With DFT-HSE06, we obtain for F on O's site next to La on Al's site in α-Al2O3 [R-3c] (charge 0, spin 1/2, about C1 symmetry, nucleus: O with 4 Al at 1.87 to 2.01 Å, 1.9 Å from the atom with the most spin) (remark: this charge is never the stable one) an isotropic ¹⁷O hyperfine constant A_iso of -65.2 MHz, a ¹⁷O anisotropic hfi parameter (A∥ − a)/2 of -5.06 MHz, an oxygen-17 quadrupole coupling constant (QCC) of 1.71 MHz, an asymmetry parameter of the electric-field-gradient (EFG) tensor of 0.36, an integrated spin magnetization in the atom's Voronoi volume of 0.052 electrons and a PAW-sphere s spin population of the atom of 0.007 electrons. With PBEsol ΔSCF on r²SCAN+rVV10 geometries, we obtain for a Hf atom (bonded to 10 C and 2 Cl, and to O of the surface) of intact adsorbed HfCp2Cl2 on dehydrated amorphous SiO2 with strained, exposed Si sites and 1.4 free OH/nm² (0.69 nm⁻² coverage) (remark: its lab check passed, but had no case like this; one small patch, and a learned potential made the glass; the surface is metastable, as it has a lower form; its calibration, in a metal, may not carry over; less sure for a transition metal in a compound) a Hf 4f7/2 BE (vs. E_vac of the adsorbate-free surface, one-point calibration to experiment) of 22.75 eV. With DFT-HSE06, we obtain for La on Hf's site in HfO2 [Pca21] (charge +2, spin 3/2, about C1 symmetry, nucleus: O with 3 Hf at 2.08 to 2.30 Å and 1 O at 2.26 Å, 2.79 Å from the atom with the most spin) (remark: a lower, rearranged state exists; the ground state is unsure; the defect's images may have set the spin's place; the electron may be partly the host's own) an isotropic ¹⁷O hyperfine constant A_iso of -17.9 MHz, a ¹⁷O anisotropic hfi parameter (A∥ − a)/2 of -26.1 MHz, an oxygen-17 quadrupole coupling constant (QCC) of -8.06 MHz, an asymmetry parameter of the electric-field-gradient (EFG) tensor of 0.26, an integrated spin magnetization in the atom's Voronoi volume of 0.489 electrons and a PAW-sphere s spin population of the atom of 0.010 electrons. With DFT-HSE06, we obtain for La on Ti's site in a stack of amorphous HfO2 between TiN(001) electrodes with 5.2 more O per nm² (1.2 Å from the electrode's outer plane at interface 1, at a site bonded to 5 N + 1 O, 8.6×10¹³ per cm²) (remark: one site in one model) a Bader charge of the La atom of 2.10 e. With HSE06 ΔSCF on r²SCAN+rVV10 geometries, we obtain for a C atom (in C2H3O2; bonded to 3 H and C) of the adsorbed product of the step OH* + AcOH → OAc* + H2O on hydroxylated rutile-phase SnO2(110) with 4.7 on-top OH and 4.7 bridging OH per square nanometre (0.78 nm⁻² coverage) (remark: not checked against measurements; the product may have lower forms) a chemical shift ΔE_b of the carbon 1s binding energy relative to carbon bonded to 3 hydrogen atoms and to carbon in AcOH vapour of -1.30 eV. Calculations on CoAl [Pm-3m] (under a constant hydrostatic pressure of 8 GPa, in shear on (110) along [001], other stresses relaxed, stress and strain counted from the hydrostatic state) with DFT-r2SCAN (remark: run without spin, though a magnetic state lies lower at the highest stress) yield a separation of the cobalt–aluminum neighbours most extended by the load when sheared to 17.5% strain of 2.671 Å, a separation of the cobalt–aluminum neighbours most extended by the load when sheared to 21% strain of 2.731 Å, a separation of the cobalt–aluminum neighbours most extended by the load when sheared to 24.5% strain of 2.794 Å, a separation of the cobalt–aluminum neighbours most extended by the load when sheared to 28% strain of 2.857 Å, a separation of the cobalt–aluminum neighbours most extended by the load when sheared to 31.5% strain of 2.920 Å and a separation of the cobalt–aluminum neighbours most extended by the load when sheared to 35% strain of 2.982 Å. With HSE06 on r²SCAN geometries, we obtain for an In atom (neighbours O at 2.09, 2.19, 2.20 and 2.34 Å; H at 2.02 Å; nearest metal Ga at 3.07 Å; 2.02 Å from the defect) with the most spin in its sphere at an O vacancy with one H 4.1 Å away (charge 0; as H on metal; the missing O was bonded to 1 In, 1 Ga and 1 Zn; the metals nearest to the vacant site are In at 2.2 Å, Zn at 2.3 Å, In at 2.5 Å, Zn at 2.5 Å and Zn at 3.2 Å) in non-crystalline InGaZnO4 formed by cooling at 3 kelvin per picosecond (remark: not checked against measurements; a learned potential made the glass; the structure isn't a minimum in HSE06; it may ionize in a larger cell; this method's Ga and In couplings were 30 to 70% too small in two measured radicals; the isotropic part lacks core polarization; this form is never the stable one in HSE06) an a_iso(¹¹⁵In) of 2492 MHz, a ¹¹⁵In HFCC (smallest-magnitude principal component) of 2434 MHz, a ¹¹⁵In HFCC (intermediate-magnitude principal component) of 2437 MHz and a ¹¹⁵In A-tensor principal value (largest by absolute value) of 2606 MHz. Calculations on a Zn atom (bonded to 3 O; 3.03 Å from the defect) at an O vacancy holding two H (charge +2; as one H on metal and a hydroxyl; the missing O was bonded to 2 Ga and 1 Zn; nearest metals Ga at 1.8 Å, Ga at 1.9 Å, Zn at 2.6 Å, Zn at 3.2 Å and Ga at 3.4 Å) in non-crystalline In–Ga–Zn oxide with [In]:[Ga]:[Zn] = 1:3:6 with DFT-r2SCAN (remark: such values missed their lab check; a learned potential made the glass) yield a zinc-67 quadrupolar coupling C_Q of 53.0 MHz and an EFG tensor asymmetry of 0.33. With r²SCAN+rVV10, we obtain for a Cl atom (bonded to 3 Co of the surface) of the adsorbed product of the step TaCl5 → TaCl4* + Cl* on bare Co(0001) (coverage 1.19 per nm²) (remark: the product may have lower forms) a shortest Cl–Co bond length to the surface of 2.34 Å, a Cl-Co bond length to surface (max) of 2.38 Å and a height above the topmost non-hydrogen atom of the adsorbate-free surface of 1.9 Å. Calculations on an unsupported 4.96-nm-thick nanosheet with (010) faces, made of TiSi2 [Cmcm] ([100] transport at 300 K, 36 atomic layers, two Si-terminated surfaces with an as-cut outer Si–Ti interlayer distance of 1.99 Å) with RPBE on rescaled r²SCAN geometries (remark: not checked against measurements) yield a Sharvin conductance per unit width of 23.7 G₀/nm, a ballistic conductance per unit area of 0.367 ×10¹⁵ S/m², a conductance per unit cross section relative to bulk in the ballistic limit of 1.03 and a conductivity relative to bulk at the same constant relaxation time of 0.951. Calculations on the post-reactive complex for MoH(O)2Br + SiH4 → MoH2(O)2 + SiH3Br (ligand exchange, gas phase) (spin-zero state) with ωB97X-D3(BJ) yield a S_rel (298 K, 1 bar, separated reactants as zero) of -135.4 J/(mol K) and a q_Hirshfeld (first reactant fragment) of -0.08 e. With transition-state theory on r²SCAN+rVV10, we obtain for a single Bi adatom on bare GaAs(110) (remark: this method missed its lab check on barriers) a k_hop,2 per path, second-easiest direction (T = 25 °C) of 5.8e-09 s⁻¹, a k_hop,2 per path, second-easiest direction (T = 100 °C) of 8.1e-05 s⁻¹, a k_hop,2 per path, second-easiest direction (T = 250 °C) of 4.3 s⁻¹ and a k_hop,2 per path, second-easiest direction (T = 400 °C) of 1800 s⁻¹. With optB88-vdW on rev-vdW-DF2 geometries, we obtain for an ordered monolayer of the thiol C6HF5S (R-SH → RS* + ½ H2, R = pentafluorophenyl) on pristine Mo(110) (2.86 molecules/nm², 1 per cell) (remark: not checked against measurements; noisy by about 0.05 eV) a WF of the uncoated surface of 4.84 eV. Calculations on a Ga vacancy near the interface of Al2SiO5 on GaN(0001) (6.1 Å into the GaN from interface 1, the Ga face, (0001), of GaN against Al2SiO5, at a site bonded to 4 N) with HISS (remark: one site in one model; the defect moves or rebonds away from this site; the same calculation in HSE06 missed its lab check) yield a trap energy E_T − E_V for the +2/0 transition, with respect to the GaN valence band of 1.55 eV. With r²SCAN+rVV10, we obtain for perovskite BaTiO3 with 2 Na for Ba and 1 O vacancy in 8 formula units (lowest arrangement found, stress-free, space group Pm, pseudocubic axes a ≤ b ≤ c) (remark: not checked against measurements) an a-axis lattice constant of 3.908 Å, a lattice constant b of 3.969 Å, a unit cell parameter c of 4.055 Å, a volume per formula unit of 62.90 Å3, an average cation–anion–cation bond angle between linked octahedra of 170.5 ° and a maximum absolute deviation of the lattice angles α, β, γ from 90° of 0.2 °. Calculations on an Ir atom dissolved interstitially in amorphous Y2Si2O7 (q = +2 e, Fermi level in mid-gap, arithmetic mean over the global-minimum sites of the cells) with HSE06 on r²SCAN geometries (remark: not checked against measurements; a learned potential made the glass; the glass settled further in some cells) yield a solution energy relative to a free Ir atom of -3.04 eV. Calculations on the reaction Rh(MeCp)(chd)* → Rh(MeCp)* + chd* on Rh(111) precovered with 7.6 CO per nm² (1.57 nm² cell, chd: 1,3-cyclohexadiene) with rev-vdW-DF2 (remark: this method missed its lab check on clean surfaces' barriers; the barrier may be too high, as the path starts above the reactants' lowest state) yield an E_a from the adsorbed reactant of 1.25 eV. With HISS, we obtain for the C–In complex (C_i–In_Si) in diamond cubic Si [Fd-3m] (net magnetization 1 μB (q = 0), 0 μB (q = -1)) a ΔQ in the one-dimensional configuration coordinate diagram (0/-1) of 1.05 amu^½ Å and a largest atomic displacement between the 0 and -1 charge states of 0.09 Å. With r²SCAN+rVV10 on rescaled rev-vdW-DF2 geometries, we obtain for outward O diffusion at Pd(111) (adsorbate density 15.1 O nm⁻² (9/cell), subsurface-to-surface path of the weakest-bound atom between its lowest-energy sites, initial depth up to 2.15 Å, remaining adsorbates on the surface) (remark: not checked against measurements; a host atom moved far off its site; metastable, as a structure with a displaced host atom lies over 1 eV lower; the highest saddle may be that of a move along the surface; the saddle leads to a state with a displaced host atom; not the effective barrier, as the route passes a lower minimum that would trap the atom) a transition-state energy relative to the initial state, excluding zero-point energy of 1.77 eV. With DFT-r2SCAN, we obtain for a Si vacancy defect near the (001) Si/Si4O5N2 interface (in the silicon, 3.4 Å away from interface 1) (remark: one site in one model; one charge is only metastable; the defect moves or rebonds away from this site; a nearby site is lower; a lower state of another sort isn't counted; the same calculation in HSE06 missed its lab check) a thermodynamic transition level ε(-2/-3) relative to the Si valence band maximum of 1.14 eV. With DFT-HSE06, we obtain for the Ti–B complex (Ti_Hf–B_Si) in zircon-type HfSiO4 (charge 0, spin 1/2, about Cs symmetry, nucleus: Ti with 8 O at 1.98 to 2.28 Å, part of the defect, 2.03 Å from the atom with the most spin) (remark: transition-metal guests' couplings missed their lab check; a lower, rearranged state exists; much of the isotropic part may be the PAW potential's error; the orbital term is left out, and may be large) a principal value of A(⁴⁷Ti) with the smallest magnitude of 3.06 MHz, an intermediate-magnitude principal value of the ⁴⁷Ti hyperfine tensor of 3.34 MHz, a principal value of A(⁴⁷Ti) with the largest magnitude of 3.84 MHz and a core-polarization contribution to the ⁴⁷Ti isotropic hyperfine coupling of -2.05 MHz. Calculations on NiCl2(g) + HN(CH3)2(g) → Ni(N(CH3)2)Cl(g) + HCl(g) with ωB97M-V//ωB97X-D3(BJ) (remark: this method missed its lab check on activation energies; the saddle lies below the separated products) yield a 298 K activation enthalpy for the triplet channel measured from the separated-reactant asymptote of 51.1 kJ/mol. Calculations on aq. HO2⁻ oxidation of SiH(SiH3)2-SiH3 (Si-Si bond, Si cluster model) (microsolvated by 4 additional H2O, c(etchant) = 1 mol/L, oxidation in multiple steps) with ωB97M-V/C-PCM//B3LYP-D4 (remark: this method missed its lab check) yield a Gibbs free energy of the reactant complex relative to the separated reactants at 25 °C of 25.6 kJ/mol, a Gibbs free energy of the first transition state (Si-O bond formation) relative to the separated reactants at 25 °C of 26.9 kJ/mol, a G(intermediate) − G(separated reactants) with the bond still intact at 25 °C of 12.7 kJ/mol, a free energy of the second transition state (Si–O bond forming, Si–Si and O–O bonds breaking, hydrogen transfer) with respect to the isolated reactants at 25 °C of 44.4 kJ/mol and a Gibbs free energy change from the separated reactants to the product complex at 25 °C of -486.7 kJ/mol. With PBEsol (partly with r²SCAN force constants) + T-matrix, we obtain for a H interstitial defect (H_i) in BN [F-43m] (charge state -1) (remark: not checked against measurements; the defect's scattering is probably a little low; a charged defect's resonance can depend on the cell's size) a lowest resonance frequency of phonon scattering from scattering phase shifts, sharp and broad resonances alike of 8.3 THz.